Computed values

crystal & space group & system & method & remark & result \\
\hline
Ge6SnSe8 & - & sheet & PBEsol & - & valence band maximum below the vacuum level 5.42 eV \\
LiScTi2O6 & Pmc21, orthorhombic & Pb_Li, 1 in 4 & r2SCAN & - & calculated largest gap near E_F 2.155 eV; calculated HOMO-LUMO gap 0.000 eV \\
Ta2Se9 & P-1, triclinic & neutral Va_Se (site 7 of 9), 44-atom cell, Ta-rich & rev-vdW-DF2 & doubtful: it includes the strain energy of another functional's geometry & defect formation enthalpy ΔH_f 0.23 eV \\
SnGe2Se2Te & Cmc21, orthorhombic & (010) surface, 9.1 Å film & N12-SX & - & E_vac − E_CBM 3.41 eV \\
Sc4BiTeSe2 & I-4m2, tetragonal & - & r2SCAN & - & electronic density of states near the Fermi level (within about 0.4 eV) 0.586 states/eV per atom; ΔE_mix vs. I4/mmm Sc4BiTe3 and I4/mmm Sc4BiSe3 10.72 meV/atom \\
CoNiCu2 & R3m, rhombohedral & - & PBEsol & without LO-TO splitting & ω_max(Γ) 294 cm-1 \\
fluorite-type cobalt disilicide & Fm-3m, cubic & Cd_Si, 12.5% Cd & v2-sregTM & - & electronic density of states near the Fermi level (within about 0.4 eV) 0.462 states/eV per atom \\
Nb2Ru3Al & P4/mmm, tetragonal & - & PBEsol & - & bulk modulus B_0 244 GPa \\
KCaSbI6 & P312, trigonal & (11-20) surface, 15.7 Å film & PBEsol & - & E_vac − E_CBM 4.10 eV \\
In3Ga2As2Sb3 & R3m, rhombohedral & (11-20) surface, 8.8 Å film & r2SCAN+SOC & doubtful: it includes the strain energy of another functional's geometry & γ_surf 0.48 J/m² \\
InGa2Al2P5 & Cm & (010) surface, 7.8 Å film & HISS & - & calculated band gap 2.34 eV \\
CeNiSb2 & P4/nmm, tetragonal & neutral Va_Ni, 32-atom cell & r2SCAN & - & average outward displacement of the defect's nearest neighbors -0.053 Å; largest displacement magnitude among host-lattice atoms 0.056 Å \\
MgLaCuP2 & P3m1, trigonal & (11-20) surface, 8.2 Å film & mBEEF & doubtful: it includes the strain energy of another functional's geometry & γ_surf 0.87 J/m² \\
V4Cr3 & Cm & (010) surface, 7.2 Å film & SevenNet-l3i5 (machine-learned potential) & - & γ_surf 3.07 J/m² \\
In6Ga2TeSe7 & - & neutral In vacancy (site 3 of 6) in a sheet, 32-atom cell, from the pure elements & AM05 & doubtful: it includes the strain energy of another functional's geometry & defect formation enthalpy ΔH_f 2.11 eV \\
La3Pd2CuAl3 & P-62m, hexagonal & (10-10) surface, 18.8 Å film & BLYP & - & electronic density of states near the Fermi level (within about 0.2 eV) 0.685 states/eV per atom \\